| compound | space group | system | theory | result |
|---|---|---|---|---|
| Ag1 Cu7 | Fmmm | Zn_Ag, 1 of 4 replaced | vdW-DF2 | substitution energy E_sub -0.50 eV |
| Hf2 Te6 Ti1 | R-3 | - | HISS | N(E) within ~0.2 eV of EF 0.086 states/eV per atom |
| Al1 Cu4 Ti2 W1(010) surface | P2_1/m | d_slab = 8.3 Å | r2SCAN meta-GGA | ⟨dNN⟩ 2.501 Å; film thickness t from the outermost nuclear positions 6.653 Å; min. internuclear distance 2.431 Å |
| C3 Pb1 Si2 | P3m1 | Ga_Si (site 1 of 4), 1 of 12 replaced | PET-MAD-S 1.6 (machine-learned potential) | substitution energy E_sub 1.17 eV |
| C1 Ga1 Ti2(11-20) surface | R3m | d_slab = 4.6 Å | r2SCAN meta-GGA | surface energy γ 2.44 J/m² |
| Al1 P1 S1 Zn1(11-20) surface | R3m | d_slab = 9.6 Å | r2SCAN meta-GGA | theoretical direct band gap 2.337 eV |
| Pd3 Pt1 Te8(10-10) surface | P-3m1 | d_slab = 10.5 Å | HSE06 hybrid DFT | theoretical electronic band gap 0.00 eV |
| Be1 Cd4 S1 Se4 | R3m | - | r2SCAN meta-GGA | heat of formation -0.74 eV per atom |